AlPd2Pt (Fmmm), neutral aluminum-on-palladium antisite (Al_{Pd}) (12-fold site), supercell size: 32 atoms, reference: pure elements by DFT (PBEsol) => E_form -1.33 eV
InScY2N4 (Cmmm), neutral vacant indium site (Va_{In}), supercell size: 32 atoms, reference: pure elements by PET-OMat-S+D3(BJ) (machine-learned potential) => E_form 4.24 eV
Ba4Sb3 (I-43d), neutral native antimony interstitial (Sb_{i}), 28-atom host supercell, Ba-rich regime by rMS-RPBEl (remark: doubtful: it includes the strain energy of another functional's geometry) => E_form 2.23 eV
Zn4RbAs3 (P4/mmm), neutral interstitial fluorine (F_{i}), supercell size: 32 atoms, reference: pure elements by DFT-LDA (remark: doubtful: it includes the strain energy of another functional's geometry) => E_form -3.03 eV